[r²SCAN] Cd3HgTe4 [R3m]: energy of formation = -0.5 eV per atom
[r²SCAN] InGaAlSb3 [Cm], uniaxial strain ∥ [001]: -3%: lowest optical phonon at the zone centre (negative if imaginary) = 50.08 cm⁻¹
[PBEsol] K2SiAs2 [Ibam]: transverse speed of sound in a polycrystal = 1.953 km/s, elastic Debye temperature = 210.9 K
[RS-DDH] S [P3221], uniaxial strain ∥ [0001]: +0.5%: computed band gap = 3.7 eV [experiment: unstrained S (Fddd): band gap = 2.65 eV (298 K)]
[HSE06+D3] C4F6 [R-3m]: density = 1.935 g/cm³, mean distance to the nearest neighbour = 1.312 Å, shortest distance from F to its first shell of neighbours = 1.342 Å, longest distance from F to its first shell of neighbours = 1.342 Å
[PBEsol] WPt3 [P4/mmm]: energy of formation = -0.3 eV per atom
[mBJ] BeMg2Te3 [Cmc21]: mean electron mass = 0.47 electron masses
[PBEsol+DMFT] CrMn2I6 [C2/m], +1% biaxial strain in the (001) plane, other dimensions held: largest lasting moment of a d shell in the paramagnet = 4.882 μB, largest instantaneous moment of a d shell = 4.893 μB